First-principles data

| Crystal | Space group | Theory | Result |
|---|---|---|---|
| Sc8PtSn2 | C2/m | r2SCAN meta-GGA | heat of formation -0.5 eV/atom |
| Ti5SnN | Immm | r2SCAN meta-GGA | N(EF) with SOC 0.51 per eV per atom |
| C6H4Cl2CuN2S | P21/m | r2SCAN+rVV10 | ratio of bulk to shear moduli (K/G) 2.37; longitudinal wave velocity 3.77 km/s; shear wave velocity 1.96 km/s; average acoustic velocity 2.19 km/s; Debye temperature θD 283 K; minimum lattice thermal conductivity κ_min 0.81 W/m·K |
| NbAuGa2 | P4/mmm | r2SCAN meta-GGA | ε′(633 nm) 8.4; optical dielectric constant (imaginary part, 633 nm) 17 |
| Ba2Pt2In3Sn | Cm | r2SCAN meta-GGA | 5p-projected electron count per Ba site in the occupied bands 6.0; centre of gravity of the occupied Ba 5p states with respect to the Fermi energy -13.90 eV; 5d-projected electron count per Pt site in the occupied bands 9.1; centre of gravity of the occupied Pt 5d states with respect to the Fermi energy -3.20 eV; 5s-projected electron count per In site in the occupied bands 1.3; centre of gravity of the occupied In 5s states with respect to the Fermi energy -5.40 eV |
| Pd2AuZn4 | I4/mmm | r2SCAN meta-GGA | modulus of the zinc nuclear quadrupole coupling e²Qq/h 20.4 MHz; highest zero-field quadrupole resonance frequency of the Zn nuclei 6.05 MHz |
| SrY3S4 | Cmmm | r2SCAN meta-GGA | λ at the reflectance dip 420 nm; reflectivity at the dip wavelength 3 % |
| Sr2Au3Al4Sb | P-4m2 | r2SCAN meta-GGA | average atomic basin volume of strontium from Bader analysis 19.1 Å^3; average atomic basin volume of gold from Bader analysis 35.5 Å^3; average atomic basin volume of aluminum from Bader analysis 11.1 Å^3; average atomic basin volume of antimony from Bader analysis 32.4 Å^3 |
| Cu2Cd3P10 | R3m | HSE06 hybrid DFT | calculated energy band gap 1.5 eV |
| LaCuSeS | P21/c | HSE06 hybrid DFT | calculated energy band gap 1.6 eV |
| Gd3CoAl3Ge2 | P-62m | r2SCAN meta-GGA | ρλ product along the least favorable axis 43.5 ×10⁻¹⁶ Ω m² |
| HgPdTeO6 | P-31c | r2SCAN meta-GGA | electron eff. mass (ab plane) 0.47 mₑ; electron mass parallel to the c-axis 0.45 mₑ |